{"formula": "tetragonal CuAl8", "sg": "I4/mmm", "case": "(001)-plane biaxial strain: +2%", "xc": "DFT-PBEsol", "density of states within about 0.2 eV of the Fermi level [states/eV per atom]": 0.344, "mean in-plane stress, positive in tension [GPa]": 3.193}
{"formula": "trigonal TiTaSTe3", "sg": "P3m1", "xc": "OFR2", "density of states within about 0.2 eV of the Fermi level [states/eV per atom]": 0.664}
{"formula": "tetragonal Ru4CoAu4", "sg": "I4/mmm", "case": "(100)-plane biaxial strain: -3.6%", "xc": "MS0", "density of states within about 0.2 eV of the Fermi level [states/eV per atom]": 0.710, "spin polarisation near the Fermi level [%]": -5.20, "largest spin moment on one atom [μB]": 2.331}
{"formula": "tetragonal TaPtNi2", "sg": "P4/mmm", "xc": "DFT-r2SCAN", "density of states within about 0.2 eV of the Fermi level [states/eV per atom]": 1.156, "mean Fermi velocity [10⁵ m/s]": 2.049, "shear modulus (Hill average) [GPa]": 60.22, "Young's modulus (Hill average) [GPa]": 167.4, "elastic constant C11 [GPa]": 384.8, "elastic constant C12 [GPa]": 181.3}
{"formula": "tetragonal Ir2PtCu", "sg": "P4/mmm", "xc": "DFT-r2SCAN", "density of states within about 0.2 eV of the Fermi level [states/eV per atom]": 1.046, "mean Fermi velocity [10⁵ m/s]": 3.969}
{"formula": "TiCu5", "sg": "F-43m", "case": "+1.5% uniaxial strain along [110]", "xc": "DFT-PBEsol", "density of states within about 0.2 eV of the Fermi level [states/eV per atom]": 0.703, "energy relative to the unstrained cell [meV/atom]": 1.624, "uniaxial stress, positive in tension [GPa]": 2.764}
{"formula": "hexagonal Pd2In3", "sg": "P63/mmc", "xc": "optB88-vdW", "remark": "doubtful", "density of states within about 0.2 eV of the Fermi level [states/eV per atom]": 0.474}
{"formula": "tetragonal Ta2Ge", "sg": "I4/mcm", "xc": "HSEsol", "density of states within about 0.2 eV of the Fermi level [states/eV per atom]": 0.426}
{"formula": "trigonal Mn2Rh3Ge", "sg": "P-3m1", "case": "at 6 gigapascals", "xc": "DFT-r2SCAN", "density of states within about 0.2 eV of the Fermi level [states/eV per atom]": 0.242, "spin polarisation near the Fermi level [%]": 61.84, "largest spin moment on one atom [μB]": 3.894, "orbital moment of the most magnetic element [μB]": 0.014}
{"formula": "cubic Cr2Os", "sg": "Fd-3m", "xc": "AM05", "density of states within about 0.2 eV of the Fermi level [states/eV per atom]": 0.752}
{"formula": "monoclinic Mo2ReS4Se2", "sg": "Cm", "case": "at 1 gigapascals", "xc": "r2SCAN+D3(BJ)", "density of states within about 0.2 eV of the Fermi level [states/eV per atom]": 0.552}
{"formula": "monoclinic TaTi2Se6", "sg": "C2/m", "case": "fixed TaSn2Se6 cell", "xc": "r2SCAN+D3(BJ)", "density of states within about 0.2 eV of the Fermi level [states/eV per atom]": 0.538, "spin polarisation near the Fermi level [%]": 76.21, "largest spin moment on one atom [μB]": 0.359}
{"formula": "tetragonal Sr2AgAuBi2", "sg": "P-4m2", "case": "-2% uniaxial deformation along [100]", "xc": "DFT-r2SCAN", "remark": "doubtful: the k-mesh, or the interpolation on it, may be too coarse", "density of states within about 0.2 eV of the Fermi level [states/eV per atom]": 0.053}
{"formula": "TiPdGe", "sg": "P-62m", "case": "+2% uniaxial strain along [1-100], other dimensions held", "xc": "DFT-HSE06", "density of states within about 0.2 eV of the Fermi level [states/eV per atom]": 0.206, "energy relative to the unstrained cell [meV/atom]": 4.757, "uniaxial stress, positive in tension [GPa]": 4.833}
{"formula": "hexagonal Ti5Ta", "sg": "P-62m", "xc": "WC", "density of states within about 0.2 eV of the Fermi level [states/eV per atom]": 1.524}
{"formula": "hexagonal Ca2AgHgAs2", "sg": "P-6m2", "xc": "r2SCAN-L", "density of states within about 0.2 eV of the Fermi level [states/eV per atom]": 0.241}
{"formula": "rhombohedral TiNb3C3", "sg": "R3m", "xc": "DFT-r2SCAN", "density of states within about 0.2 eV of the Fermi level [states/eV per atom]": 0.551}
{"formula": "orthorhombic Pd3S", "sg": "Cmcm", "case": "(010)-plane biaxial strain: +2%", "xc": "r2SCAN+D3(BJ)", "density of states within about 0.2 eV of the Fermi level [states/eV per atom]": 0.370, "energy relative to the unstrained cell [meV/atom]": 6.402, "mean in-plane stress, positive in tension [GPa]": 3.147}
{"formula": "monoclinic ordered PtSn0.5Si0.5", "sg": "P21/m", "xc": "DFT-r2SCAN", "density of states within about 0.2 eV of the Fermi level [states/eV per atom]": 0.308}
{"formula": "Mn2Fe5Ni3", "sg": "P2/m", "xc": "DFT-PBEsol", "remark": "doubtful", "density of states within about 0.2 eV of the Fermi level [states/eV per atom]": 0.969, "spin polarisation near the Fermi level [%]": -4.41, "largest spin moment on one atom [μB]": 2.482}
{"formula": "monoclinic ordered Mo0.5W0.5Pt2", "sg": "C2/m", "xc": "DFT-r2SCAN", "density of states within about 0.2 eV of the Fermi level [states/eV per atom]": 0.545}
{"formula": "tetragonal NbMo7", "sg": "P4/mmm", "xc": "DFT-r2SCAN", "density of states within about 0.2 eV of the Fermi level [states/eV per atom]": 0.507}
{"formula": "Al5PAs4", "sg": "R-3m", "xc": "r2SCAN+D3(BJ)", "density of states within about 0.2 eV of the Fermi level [states/eV per atom]": 0.316}
{"formula": "Sn2SSeTe2", "sg": "P3m1", "xc": "DFT (LDA)", "density of states within about 0.2 eV of the Fermi level [states/eV per atom]": 0.560}
{"formula": "hexagonal RhCo6Pt", "sg": "P-6m2", "xc": "DFT-HSE06", "density of states within about 0.2 eV of the Fermi level [states/eV per atom]": 0.286, "spin polarisation near the Fermi level [%]": -26.06, "largest spin moment on one atom [μB]": 2.248}
{"formula": "Mn3Si", "sg": "Fm-3m", "case": "-0.5% biaxial strain in the (001) plane", "xc": "DFT-PBEsol", "remark": "doubtful", "density of states within about 0.2 eV of the Fermi level [states/eV per atom]": 0.999, "mean Fermi velocity [10⁵ m/s]": 1.793, "spin polarisation near the Fermi level [%]": 71.97, "largest spin moment on one atom [μB]": 2.213, "energy relative to the unstrained cell [meV/atom]": 0.585, "mean in-plane stress, positive in tension [GPa]": -1.493, "measured": "unstrained Mn3Si (D0_3, Fm-3m): ordered moment = 1.72 μB (for Mn, 4.2 K, C site)"}
{"formula": "trigonal VWMoSe6", "sg": "P3m1", "case": "fixed NbWMoSe6 cell", "xc": "rVV10", "density of states within about 0.2 eV of the Fermi level [states/eV per atom]": 0.172, "spin polarisation near the Fermi level [%]": -58.87, "shear modulus (Hill average) [GPa]": 26.74, "Young's modulus (Hill average) [GPa]": 66.27, "elastic constant C11 [GPa]": 142.4, "elastic constant C12 [GPa]": 38.17}
{"formula": "CoB", "sg": "I41/amd", "xc": "DFT-PBEsol", "density of states within about 0.2 eV of the Fermi level [states/eV per atom]": 0.713, "shear modulus (Hill average) [GPa]": 147.2, "Young's modulus (Hill average) [GPa]": 383.0, "elastic constant C11 [GPa]": 439.4, "elastic constant C12 [GPa]": 261.9, "elastic constant C13 [GPa]": 231.1}
{"formula": "trigonal NiAgPd2Al2", "sg": "P3m1", "xc": "DFT-r2SCAN", "density of states within about 0.2 eV of the Fermi level [states/eV per atom]": 0.410}
{"formula": "tetragonal BaMgAg2Al", "sg": "I-4m2", "case": "-1% uniaxial deformation along [110]", "xc": "vdW-DF-cx", "density of states within about 0.2 eV of the Fermi level [states/eV per atom]": 0.547}
{"formula": "MgNi4Zn3", "sg": "P4/mmm", "xc": "DFT-HSE06", "density of states within about 0.2 eV of the Fermi level [states/eV per atom]": 0.199}
{"formula": "monoclinic Fe2CoNi3", "sg": "P2/m", "xc": "DFT-HSE06", "density of states within about 0.2 eV of the Fermi level [states/eV per atom]": 0.369, "spin polarisation near the Fermi level [%]": -48.01, "largest spin moment on one atom [μB]": 3.291}